DFT results

| Formula | Symmetry | Case | Functional | Result |
|---|---|---|---|---|
| Sn2GeSe3 | Immm | - | r2SCAN+rVV10 | perceptual lightness L* 85; a* value -4; yellowness (b*) 0.00; CIELAB chroma C* 4 |
| C11H24N2O4 | P1 | - | r2SCAN+rVV10 | energy above hull (E_hull) 65 meV atom⁻¹; crystal binding energy relative to isolated atoms 4.35 eV per atom; crystal density 1.31 g/cm³ |
| CaSnGe2O6 | C2/c | - | DFT-r2SCAN | energy above hull (E_hull) 105 meV atom⁻¹; crystal binding energy relative to isolated atoms 5.02 eV per atom; crystal density 4.65 g/cm³; formation energy with SOC -2.007 eV per atom |
| RbNiI3 | P63/mmc | - | r2SCAN+U+rVV10 | Ni quadrupolar coupling constant CQ (absolute value) 1.95 MHz; frequency of the uppermost Ni NQR line 0.988 MHz; main component Vzz of the EFG tensor at I -26.3 ×10²¹ V/m²; electric field gradient asymmetry η at the iodine nucleus 0.58; I quadrupolar coupling constant CQ (absolute value) 437 MHz; frequency of the uppermost I NQR line 124 MHz |
| Ta-Ru-Ir-Zn compound TaRuIrZn | F-43m | - | DFT-r2SCAN | volume-normalized absorption cross section of a small nanosphere in water (400–700 nm) 6.7 μm²/μm³; volume-normalized absorption cross section of a small nanosphere in water (700–1350 nm) 2.3 μm²/μm³ |
| palladium bismuth selenide (Pd6BiSe2) | I4mm | - | DFT-r2SCAN | absorptive part ε2 of the interband dielectric function averaged from 800 to 2500 nm 37 |
| calcium gold phosphide (CaAu2P) | Cm | - | DFT-r2SCAN | interband part of Im ε(ω) at a photon energy of 0.5 eV 13; interband part of Im ε(ω) at a photon energy of 0.75 eV 7.9; interband part of Im ε(ω) at a photon energy of 1 eV 4.7; interband part of Im ε(ω) at a photon energy of 1.25 eV 3.8; interband part of Im ε(ω) at a photon energy of 1.5 eV 3.8; interband part of Im ε(ω) at a photon energy of 2 eV 3.7 |
| scandium hafnium zinc nitride (Sc2HfZnN) | P4/mmm | - | DFT-r2SCAN | unscreened intraband plasma energy 3.25 eV; smallest principal value of unscreened ħω_p 2.92 eV; energy of the lowest-lying plasmon 0.80 eV; above-plasmon transparency window width 0.00 eV; solar absorptance of an opaque sample 52 %; light transmittance τv of a 10 nm layer 20 % |
| RbNaIn2Br4 | P2/m | - | r2SCAN+rVV10 shifted to the HSE06 gap | RI (long-wavelength limit) 1.98; clamped-ion dielectric permittivity ε(∞) 3.92; index of refraction n for 589 nm light 2.07; long-wavelength Δn 0.024; birefringence Δn at 589 nm 0.030; Abbe no. 14 |
| rubidium cadmium hydride (Rb3CdH5) | I4/mcm | - | DFT-r2SCAN | main component Vzz of the EFG tensor at Cd -2.50 ×10²¹ V/m²; electric field gradient asymmetry η at the cadmium nucleus 0.00 |
| tantalum cobalt boride (TaCoB4) | P6/mmm | - | DFT-r2SCAN | perceptual lightness L* 77; a* value 2; yellowness (b*) 3; CIELAB chroma C* 4 |
| silver neptunium bromide (Ag2NpBr5) | P1 | - | r2SCAN+rVV10 | energy above hull (E_hull) 84 meV atom⁻¹; crystal binding energy relative to isolated atoms 3.44 eV per atom; crystal density 5.99 g/cm³; formation energy with SOC -1.075 eV per atom |
| Hf3TiZn2 | P4mm | - | DFT-r2SCAN | interband part of Im ε(ω) at a photon energy of 3 eV 16; interband part of Im ε(ω) at a photon energy of 5 eV 8.2 |
| thallium barium lanthanum bromide (TlBaLaBr6) | P-31c | - | r2SCAN+rVV10 | theoretical lowest direct bandgap including spin-orbit interaction 3.70 eV |
| Y-Ru-Sn compound Y2RuSn2 | C2/m | Ru-99 Mossbauer data | DFT-r2SCAN | Ru isomer shift relative to Ru metal -0.35 mm/s; signed quadrupole coupling constant (QCC) of Ru 0.46 mm/s; main component Vzz of the EFG tensor at Ru 5.98 ×10²¹ V/m²; electric field gradient asymmetry η at the ruthenium nucleus 0.04 |
| Sc-Ru-Pt-In compound ScRuPtIn | F-43m | - | DFT-r2SCAN | interband part of Im ε(ω) at a photon energy of 3 eV 16; interband part of Im ε(ω) at a photon energy of 5 eV 9.8 |